Computed values

trigonal NbSnS3Se [P3m1], with the lattice vectors of NbPtS3Se by r²SCAN+rVV10 => DOS near E_F (about ±0.2 eV) 0.343 states/eV per atom
tetragonal Cr2Ru3Al [P4/mmm] by r2SCAN => DOS near E_F (about ±0.2 eV) 0.801 states/eV per atom, spin polarization near the Fermi level 86.01 %, highest spin magnetic moment among all atomic sites 1.989 Bohr magnetons
CsCl-type CoSi [Pm-3m] by OFR2 => DOS near E_F (about ±0.2 eV) 0.785 states/eV per atom, mean Fermi velocity ⟨v_F⟩ 2.323 10⁵ m/s, spin polarization near the Fermi level -67.12 %, highest spin magnetic moment among all atomic sites 0.697 Bohr magnetons
AgInSeTe [R3m], +2.4% biaxial strain in the (0001) plane by WC => DOS near E_F (about ±0.2 eV) 0.283 states/eV per atom